{"compound": "C₁₂H₁₄Cl₂N₄Pd₂", "space_group": "P2₁/c", "method": "r2SCAN+rVV10", "energy spacing of the two uppermost valence bands [eV]": 0.00}
{"compound": "Fe₄CoIr₇", "space_group": "P-3m1", "method": "HSE06", "calculated band gap Eg [eV]": 0.00}
{"compound": "TiPt₆Al", "space_group": "P4/mmm", "method": "r2SCAN", "remark": "metallic, and in good metals electrons carry most of the heat", "electron thermal conductivity ke at room temperature (WF law) [W/mK]": 24, "Pugh's ductility index (B/G)": 2.44, "speed of longitudinal sound waves [km s⁻¹]": 4.74, "sound velocity vT (shear mode) [km s⁻¹]": 2.44, "mean sound velocity vm [km s⁻¹]": 2.73, "θD [K]": 331, "κL,min [W/mK]": 0.88}
{"compound": "Gd₂RuGa₆", "space_group": "Fm-3m", "method": "r2SCAN", "formation energy per atom [eV atom⁻¹]": -0.61}
{"compound": "Mg₃PdAl₃Si₂", "space_group": "P-62m", "method": "r2SCAN", "4d orbital population per Pd atom (occupied states)": 9.4, "barycentre of the filled part of the Pd 4d band referenced to the Fermi energy [eV]": -4.21, "3p orbital population per Al atom (occupied states)": 2.5, "barycentre of the filled part of the Al 3p band referenced to the Fermi energy [eV]": -3.91, "3p orbital population per Si atom (occupied states)": 3.7, "barycentre of the filled part of the Si 3p band referenced to the Fermi energy [eV]": -3.03}
{"compound": "YbPdSb", "space_group": "F-43m", "method": "r2SCAN", "formation energy per atom [eV atom⁻¹]": -1.04}
{"compound": "CeU₄O₁₀", "space_group": "R-3m", "method": "r2SCAN+U", "saturation magnetisation μ_0M_s [T]": 0.45, "spin polarization P at the Fermi energy [%]": 100}
{"compound": "Ca₂Au₄GaAl₃", "space_group": "P-4m2", "method": "r2SCAN", "absorption cross section per unit volume of a small sphere in water from 400 to 700 nm [μm²/μm³]": 24, "absorption cross section per unit volume of a small sphere in water from 700 to 1350 nm [μm²/μm³]": 3.9}
{"compound": "C₂₄H₄₀FeN₂O₄", "space_group": "P-1", "system": "iron-57 Mössbauer spectra", "method": "r2SCAN+rVV10", "Fe isomer shift δ (vs. α-Fe) [mm/s]": 0.39, "Fe quadrupole splitting [mm/s]": 1.88, "electric field gradient (EFG) Vzz at iron nuclei [×10²¹ V/m²]": 11.2, "EFG asymmetry parameter η at the Fe site": 0.24}
{"compound": "BaCaHfSnO₆", "space_group": "F-43m", "method": "HSE06", "calculated band gap Eg [eV]": 5.55}
{"compound": "C₁₈H₁₅NO₅", "space_group": "Cc", "method": "r2SCAN+rVV10", "effective mass of electrons [m_0]": 20.00}
{"compound": "UAu₂Sn", "space_group": "I4/mmm", "method": "r2SCAN", "absorption cross section per unit volume of a small sphere in water from 400 to 700 nm [μm²/μm³]": 19, "absorption cross section per unit volume of a small sphere in water from 700 to 1350 nm [μm²/μm³]": 3.3}
{"compound": "La₄NiPt₃", "space_group": "Pmm2", "method": "r2SCAN", "5d orbital population per Pt atom (occupied states)": 8.9, "barycentre of the filled part of the Pt 5d band referenced to the Fermi energy [eV]": -3.48}
{"compound": "La2NiTiS5", "space_group": "Cmc21", "method": "HSE06", "calculated Eg (direct) [eV]": 1.12}
{"compound": "Ni(O₂)Cl", "space_group": "P-1", "method": "r2SCAN+U+rVV10", "3d orbital population per Ni atom (occupied states)": 8.2, "barycentre of the filled part of the Ni 3d band referenced to the Fermi energy [eV]": -4.16, "3p orbital population per Cl atom (occupied states)": 5.5, "barycentre of the filled part of the Cl 3p band referenced to the Fermi energy [eV]": -3.70, "2p orbital population per O atom (occupied states)": 4.2, "barycentre of the filled part of the O 2p band referenced to the Fermi energy [eV]": -5.32}
{"compound": "Y10RhAl3", "space_group": "P63/mmc", "method": "r2SCAN", "electric field gradient (EFG) Vzz at rhodium nuclei [×10²¹ V/m²]": 15.5, "EFG asymmetry parameter η at the Rh site": 0.00, "electric field gradient (EFG) Vzz at aluminum nuclei [×10²¹ V/m²]": -1.42, "EFG asymmetry parameter η at the Al site": 0.64, "absolute value of the nuclear quadrupole coupling constant of aluminum [MHz]": 5.04, "highest Al NQR frequency [MHz]": 1.41}
{"compound": "Ca3Cu2O4I2", "space_group": "I4/mmm", "method": "r2SCAN+rVV10", "m* of holes parallel to the (001) plane [m_0]": 0.36}
{"compound": "Mg₂PdCuGe₂", "space_group": "Ibam", "method": "r2SCAN", "4p orbital population per Ge atom (occupied states)": 3.7, "barycentre of the filled part of the Ge 4p band referenced to the Fermi energy [eV]": -2.98}
{"compound": "Ba₃Ag₂Zn₄", "space_group": "C2/m", "method": "r2SCAN", "elastic tensor component C44 [GPa]": 7.7, "elastic tensor component C55 [GPa]": 10.0, "elastic tensor component C66 [GPa]": 7.9, "elastic tensor component C15 [GPa]": -4.6, "elastic tensor component C25 [GPa]": -5.3, "elastic tensor component C35 [GPa]": -4.4}
{"compound": "LaAuCd", "space_group": "P-62m", "method": "r2SCAN", "Re εr at 633 nm wavelength": -9.2, "imaginary part of the dielectric function at 633 nm": 19}
{"compound": "SrMoF7", "space_group": "P21", "method": "r2SCAN+U", "mean Sr Bader volume [Å^3]": 16.3, "mean Mo Bader volume [Å^3]": 8.9, "mean F Bader volume [Å^3]": 13.0}
{"compound": "CaEu2Cu2O6", "space_group": "C2/c", "method": "r2SCAN", "formation energy per atom [eV atom⁻¹]": -2.27}
{"compound": "NbMo₈", "space_group": "I4/mmm", "method": "r2SCAN", "formation energy per atom [eV atom⁻¹]": -0.04}
{"compound": "LiMnSnS₄", "space_group": "Imma", "method": "HSE06", "calculated Eg (direct) [eV]": 1.14, "calculated electronic band gap Eg with SOC included [eV]": 1.00}
{"compound": "RaTc₂O₈", "space_group": "C2/m", "method": "r2SCAN shifted to the HSE06 gap", "static index of refraction (electronic only)": 2.01, "high-frequency dielectric constant": 4.03, "optical constant n at 589 nm": 2.07, "long-wavelength Δn": 0.047, "589 nm birefringence": 0.053, "Abbe's number": 22}
{"compound": "Cs₂Cu₂F₇", "space_group": "C2/m", "method": "r2SCAN", "mean Cs Bader volume [Å^3]": 33.4, "mean Cu Bader volume [Å^3]": 8.6, "mean F Bader volume [Å^3]": 14.7}
{"compound": "BaCuH₃", "space_group": "Cmc2₁", "method": "r2SCAN", "effective mass of electrons [m_0]": 1.20}
{"compound": "SbPO4", "space_group": "Cmcm", "method": "r2SCAN + spin-orbit coupling", "spin-orbit-induced spin splitting in the valence band [meV]": 0.00, "valence-band spin-splitting constant [eV Å]": 0.00, "conduction-band spin splitting [meV]": 0.00, "conduction band spin splitting parameter αc [eV Å]": 0.00}
{"compound": "AgZn2InTe4", "space_group": "I-42m", "method": "r2SCAN+rVV10", "electric field gradient (EFG) Vzz at indium nuclei [×10²¹ V/m²]": -2.57, "EFG asymmetry parameter η at the In site": 0.00, "absolute value of the nuclear quadrupole coupling constant of indium [MHz]": 47.9, "highest In NQR frequency [MHz]": 7.98, "electric field gradient (EFG) Vzz at tellurium nuclei [×10²¹ V/m²]": -17.9, "EFG asymmetry parameter η at the Te site": 0.97}
{"compound": "Ca₃YIn₁₂", "space_group": "P4/mmm", "method": "r2SCAN", "Ca-3d N(EF) per eV per Ca atom": 0.35, "Y-4d N(EF) per eV per Y atom": 0.62, "In-5s N(EF) per eV per In atom": 0.10, "In-5p N(EF) per eV per In atom": 0.29}
{"compound": "Sn₂GeTe₃", "space_group": "Immm", "method": "r2SCAN+rVV10", "mean Sn Bader volume [Å^3]": 25.2, "mean Ge Bader volume [Å^3]": 21.4, "mean Te Bader volume [Å^3]": 35.9}
{"compound": "La2GaSi", "space_group": "P21/m", "method": "r2SCAN", "density of states at the Fermi level [per eV per atom]": 0.40}